{"compound": "Ag2GeS3", "space_group": "Cc", "system": "(010) face, 6.0 Å film", "method": "HSE06", "surface energy per unit area [J m-2]": 0.35}